Calculations on C8H20I4N2Pb (space group P2_1/c) with r2SCAN+rVV10 yield a V/N of 13.4 Å3/atom. Calculations on ZrGaTlCl6 (space group P-31c) with r2SCAN+rVV10 yield a principal EFG component V_zz at the Zr site of 0.36 ×10²¹ V/m², a zirconium electric field gradient (EFG) asymmetry parameter of 0.00, a Zr quadrupolar coupling magnitude of 1.51 MHz, a highest-frequency Zr NQR line of 0.454 MHz, a principal EFG component V_zz at the Cl site of 4.88 ×10²¹ V/m² and a chlorine electric field gradient (EFG) asymmetry parameter of 0.95. Calculations on SnDy3C (space group Pm-3m) with DFT-r2SCAN yield a Dy 5d projected DOS at the Fermi level (states/eV per Dy atom) of 0.61, a Sn 5s projected DOS at the Fermi level (states/eV per Sn atom) of 0.003, a Sn 5p projected DOS at the Fermi level (states/eV per Sn atom) of 0.022 and a C 2p projected DOS at the Fermi level (states/eV per C atom) of 0.056. Calculations on IrCoV2 (space group P4/mmm) with DFT-r2SCAN yield a largest local spin moment inside an integration sphere of 1.05 μB.